Calculated properties

Task: estimate the rev-vdW-DF2 result for a sheet of 2H-WTe2 (space group P63/mmc) (4 layers).
Answer: mean distance to the nearest neighbour 2.736 Å, height between the outermost atoms 24.80 Å and mean spacing of the layers 7.051 Å

Task: estimate the HSE06@PBE result for a sheet of Sb4SeTe5.
Answer: electron affinity 4.07 eV

Q: What does r²SCAN give for monoclinic ordered Zr0.5Ti0.5Si (space group P21/m) (remark: doubtful: it includes the strain energy of another functional's geometry)?
A: The energy of formation is -0.86 eV per atom.

Task: estimate the PBE result for rhombohedral SnPbGe2(11-20) surface (space group R3m) (film thickness 6.7 Å).
Answer: density of states within about 0.2 eV of the Fermi level 0.430 states/eV per atom

Task: estimate the MACE-MPA-0 (machine-learned potential) result for tetragonal Ge5Sn(100) surface (space group I-4m2) (8.2 Å thick hydrogen-passivated film).
Answer: surface energy relative to the bulk and H2 molecules 0.331 J/m²

Task: estimate the revTPSS result for monoclinic Sc5GaN6 (space group P2/m).
Answer: calculated band gap 0.32 eV

Q: What does PBE give for B1 InN (remark: doubtful)?
A: The density of states within about 0.2 eV of the Fermi level is 0.027 states/eV per atom.

Q: What does PBEsol give for the (001) surface of CoCu (space group P2/m) (22.3 Å film)?
A: The net moment is 0.83 μB per atom.

In the lab, GaTe (C2/m) shows an ionisation energy of 4.95 eV.
Task: estimate the PBE+D3 result for a freestanding sheet of monoclinic GaTe (space group C2/m) (1 monolayer).
Answer: ionization potential 4.92 eV

Q: What does PBEsol give for neutral V(N) in rhombohedral InGaNAs (space group R3m) (-1% biaxial epitaxial strain on (0001) (ordered-phase indexing), 28-atom simulation cell)?
A: The density of states within about 0.4 eV of the Fermi level is 0.203 states/eV per atom.

Q: What does PBE give for orthorhombic NbWMo2(010) surface (space group Cmmm) (film thickness 4.5 Å)?
A: The work function is 4.66 eV.

Task: estimate the revPBE result for neutral V(Ga) in CaF2-type PtGa2 (24 atoms per supercell) (remark: doubtful).
Answer: density of states within about 0.4 eV of the Fermi level 0.367 states/eV per atom

Experiment gives In2O3 (Ia-3) an ionisation energy of 8.15 eV.
Task: estimate the PBEsol result for corundum-type In2O3(0001) surface (space group R-3c) (film thickness 4.9 Å).
Answer: ionization potential 5.79 eV

Q: What does RPBE give for tetragonal ZrCuSiAs(100) surface (space group P4/nmm) (film thickness 3.6 Å)?
A: The density of states within about 0.2 eV of the Fermi level is 0.648 states/eV per atom.

Task: estimate the PBEsol result for Zr(Y) in rhombohedral GdYPt2Bi2 (space group R3m) (1-in-4 replacement).
Answer: substitution energy 1.05 eV

Task: estimate the PBE+D3(BJ) result for a neutral Ge vacancy in SnGeSe4 (space group P-3m1) (36-atom cell).
Answer: mean outward shift of the defect site's first shell of neighbours -0.023 Å and largest shift of a host atom 0.413 Å

Q: What does PET-OMat-S (machine-learned potential) give for orthorhombic NiCu2 (space group Immm)?
A: The volume is 11.4 Å³ per atom.

Q: What does PBE+D3(BJ) give for monoclinic Nb2W2S5Se3 (space group Pm)?
A: The volume is 19.0 Å³ per atom.

Q: What does r²SCAN+rVV10 give for trigonal Pb2SnSeTe2(10-10) surface (space group P-3m1) (film thickness 3.9 Å)?
A: The surface energy is 0.63 J/m².

Task: estimate the r²SCAN+SOC result for Na(Zr) (site 2 of 2) in monoclinic Zr3Ta2C5 (space group C2/m) (1-in-9 replacement).
Answer: density of states within about 0.4 eV of the Fermi level 0.189 states/eV per atom

Q: What does vdW-DF-cx give for monoclinic YSc2AlN4 (space group P2/m)?
A: The calculated band gap is 0.24 eV.

Q: What does MACE-MPA-0 (machine-learned potential) give for monoclinic Al5Ga3PAs7 (space group Cm)?
A: The shear modulus (Hill average) is 35.73 GPa, the Young's modulus (Hill average) is 93.06 GPa, the highest zone-centre vibration of the computed cell is 395.5 cm⁻¹, the energy of mixing from Ga8PAs7 and Al8PAs7 in the Cm structure is 0.957 meV/atom, the Poisson's ratio (Hill average) is 0.302 and the Vickers hardness (empirical estimate) is 5.396 GPa.

Task: estimate the PBE+D3(BJ) result for neutral Mo(W) (site 1 of 2) in trigonal NbW2MoS8 (space group P3m1) (36 atoms per supercell) (remark: doubtful).
Answer: density of states within about 0.4 eV of the Fermi level 0.188 states/eV per atom

Task: estimate the PBE+D3(BJ) result for a freestanding sheet of monoclinic HfZrS2Te2 (space group Pm) (1 monolayer).
Answer: energy of formation -1.16 eV per atom

Q: What does r²SCAN give for orthorhombic ScIn2N3(100) surface (space group Cmc21) (film thickness 16.0 Å)?
A: The surface energy is 1.54 J/m².

Q: What does PBE give for a freestanding sheet of Sc3SbAs2Se3Te6 (remark: doubtful)?
A: The ionization potential is 5.73 eV.

Q: What does PBE give for Se(N) (next to 6 W) in trigonal Ta2W2CN3 (space group P3m1) (1-in-12 replacement) (remark: doubtful: it includes the strain energy of another functional's geometry)?
A: The substitution energy is 4.56 eV.

Task: estimate the RPBE result for Mg(Li) in trigonal RbLi2H3 (space group P-3m1) (1-in-8 replacement) (remark: doubtful: it includes the strain energy of another functional's geometry).
Answer: substitution energy 1.07 eV

Q: What does PBEsol give for hexagonal Pd6GeSi2(10-10) surface (space group P-62m) (film thickness 5.7 Å)?
A: The density of states within about 0.2 eV of the Fermi level is 0.313 states/eV per atom.

Q: What does PBE give for orthorhombic HInO2(100) surface (space group Pmn21) (film thickness 10.0 Å)?
A: The electron affinity is 4.98 eV.

Task: estimate the PBEsol result for Ge(Sb) in GaSb (12.5% Ge-doped).
Answer: lattice constant a 6.050 Å, mean distance from the doped site to its 4 nearest neighbours 2.462 Å and change in volume per atom -2.972 %

Q: What does PW91 give for tetragonal LaNiSi(110) surface (space group I41md) (film thickness 5.9 Å)?
A: The density of states within about 0.2 eV of the Fermi level is 0.835 states/eV per atom.